At the DFT (r2SCAN) level, the (120) surface of Zr5Si4 (space group Pnma) shows a vacuum work function of 3.68 eV.
According to DFT (r2SCAN), monoclinic iron monogermanide (31-1) has a surface energy of 1.38 J/m^2.
At the hybrid DFT (HSE06) level, Y2Se3 (yttrium sesquiselenide) (space group Fddd, #70) shows a p-type Fermi surface complexity factor calculated with the HSE06 hybrid functional of 1.7, a mh* in the lightest direction (HSE06) of 0.67 m₀, a HSE06 hole effective mass along the heaviest direction of 0.75 m₀, a minimum vertical separation between the two highest valence bands near the VBM (HSE06) of 0.00 eV, an assured hole complexity factor calculated with the HSE06 hybrid functional of 1.7 and an assured m*_DOS,h (HSE06) of 1.01 m₀.
According to r²SCANh, BiIn7Si8O28 (space group C2) has an atomic volume of 12.1 Å³/atom.